compound & space group & case & functional & remark & result \\
\hline
RhCo6 & Cmcm & - & PET-OMat-S (machine-learned potential) & - & lowest zone-center optical phonon frequency (negative if imaginary) -73.68 1/cm \\
N4NbTa2V & P3m1 & at a pressure of 6 GPa & PBE & - & mean atomic volume 12.2 Å³/atom \\
BaBi2Co2O & P4/mmm & - & PBE & - & N(E) within ~0.2 eV of EF 1.086 states/eV per atom; spin polarization near the Fermi level -29.91 %; largest atomic spin magnetic moment 1.412 μ_B \\
N2NbZr & P4/mmm & - & PBE & - & lowest zone-center optical phonon frequency (negative if imaginary) 128.3 1/cm \\
LiCaAlP2 & Pmmm & -0.75% biaxial strain in the (001) plane & LDA & doubtful: it relaxed to a cell whose proportions differ from the given one's by over 8% & calculated bandgap 0.00 eV \\
As3O14PSi2 & P1 & +2% (001) biaxial strain, out-of-plane dimension fixed & HSE06@PBE & - & calculated bandgap 4.32 eV \\
GaBBi2 & P3m1 & -0.8% biaxial strain in the (0001) plane & PBE & - & N(E) within ~0.2 eV of EF 0.238 states/eV per atom; average of the two in-plane principal stresses (tension taken as positive) -0.743 GPa \\
H2O3Si2 & R-3 & uniaxial ε_[0001] = +2.4%, ε⊥ = 0 & PET-OMAD-S+D3(BJ) (machine-learned potential) & - & E(ε) − E(0) 0.427 meV atom⁻¹; uniaxial stress σ (positive in tension) 0.481 GPa \\